Calculated properties

zinc-blende CdSe (F-43m), +3% uniaxial strain along [001] by vdW-DF-C09 → strain energy 1.770 meV per atom, uniaxial normal stress (compression negative) 0.692 GPa
In₂PAs (P4̄m2) by SevenNet-l3i5 (machine-learned potential) → atomic volume 28.0 A^3/atom
Hg₆STe₅ (P4̄m2) by Stillinger-Weber (force field) → elastic modulus C44 18.73 GPa, Poisson's ratio (Hill) 0.349, longitudinal acoustic velocity (polycrystalline average) 2.862 km s⁻¹, speed of sound (shear waves, polycrystal) 1.379 km s⁻¹, Debye characteristic temperature from elastic data 145.2 K
MgCuF₄ (Cmmm) by SevenNet-l3i5 (machine-learned potential) → atomic volume 11.5 A^3/atom